Computed values

| Crystal | Space group | Case | Method | Remark | Result |
|---|---|---|---|---|---|
| gaseous RuH2F2⁻ | - | doublet, anion of: difluorodihydridoruthenium | ωB97X-D3(BJ) | - | ruthenium–hydrogen distance (centre to ligand) 1.563 Å; ruthenium–fluorine distance (centre to ligand) 1.971 Å; F–Ru–F angle 152 deg; fluorine–ruthenium–hydrogen angle 99 deg; H–Ru–H angle 96 deg |
| gas-phase reaction Ru(C2H5)Cp(CO)2 + SiH(OSiH3)3 → RuHCp(CO)2 + Si(OSiH3)3(CH2CH3) | - | second reactant: a molecular model of a hydride; surface modeled: silica | ωB97X-D3(BJ) | - | Ru-H bond length in the first product (bond formed by the reaction) 1.58 Å; Mayer bond order of the first product's new ruthenium–hydrogen bond 0.82; Hirshfeld charge q(Ru) in the first product 0.26 e; r(Si–C) for the bond formed in the second product 1.84 Å; Si–C Mayer bond order in the second product (new bond) 1.16; Hirshfeld charge q(Si) at the reaction site of product 2 0.56 e |
| gaseous RuH(CO)4 | - | name: tetracarbonylhydridoruthenium | ωB97X-D3(BJ) | - | Ru-H internuclear distance 1.632 Å; distance from the Ru centre to the nearest ligand C atom 1.905 Å; max. central atom-ligand distance d(Ru-C) 1.979 Å; smallest carbon–ruthenium–carbon angle 97 deg; max. bond angle C-Ru-C 158 deg; smallest C–Ru–H bond angle 82 deg |
| gaseous RuH(PF3)3⁻ | - | singlet, anion of: hydridotris(trifluorophosphine)ruthenium | ωB97X-D3(BJ) | - | Ru-H internuclear distance 1.663 Å; distance from the Ru centre to the nearest ligand P atom 2.119 Å; max. central atom-ligand distance d(Ru-P) 2.160 Å; smallest H–Ru–P bond angle 82 deg; ∠(H–Ru–P)_max 178 deg; smallest phosphorus–ruthenium–phosphorus angle 96 deg |
| gaseous RuH2F | - | name: fluorodihydridoruthenium | ωB97X-D3(BJ) | a species has a lower, rearranged form | ruthenium–hydrogen distance (centre to ligand) 1.553 Å; Ru-F internuclear distance 1.829 Å; fluorine–ruthenium–hydrogen angle 106 deg; H–Ru–H angle 98 deg |
| Cu | Fm-3m | Ru_Cu-H_i pair, 108-site supercell | r²SCAN | - | Ru–H separation in the most stable configuration found 1.73 Å |
| gaseous RuH2(PF3)2 | - | name: dihydridobis(trifluorophosphine)ruthenium | ωB97X-D3(BJ) | - | ruthenium–hydrogen distance (centre to ligand) 1.555 Å; ruthenium–phosphorus distance (centre to ligand) 2.191 Å; H–Ru–H angle 92 deg; hydrogen–ruthenium–phosphorus angle 80 deg; P–Ru–P angle 152 deg |
| exchange reaction RuCl4(g) + BH3(g) → RuHCl3(g) + BH2Cl(g) | - | - | ωB97X-D3(BJ) | a ground state's spin is unsure | Ru-H bond length in the first product (bond formed by the reaction) 1.52 Å; Mayer bond order of the first product's new ruthenium–hydrogen bond 0.95; Hirshfeld charge q(Ru) in the first product 0.44 e |
| gaseous RuHF2 | - | - | PBE0-D3(BJ) | - | central-atom-to-ligand Ru-H distance 1.562 Å; central-atom-to-ligand Ru-F distance 1.850 Å; q_IAO of the central Ru 1.14 e; Q_Bader of the central Ru 1.33 e |
| gaseous RuHCl3⁺ | - | doublet, rearranged, cation of: trichlorohydridoruthenium | ωB97X-D3(BJ) | a ground state's spin is unsure | Ru-H internuclear distance 2.808 Å; smallest Ru–Cl separation 2.130 Å |